DFT results

Calculations on monoclinic PdZn3Ir4La4 (P2/m) with GGA-PBEsol yield a longitudinal speed of sound in a polycrystal of 3.931 km/s, a transverse speed of sound in a polycrystal of 1.823 km/s and an elastic Debye temperature of 230.7 K.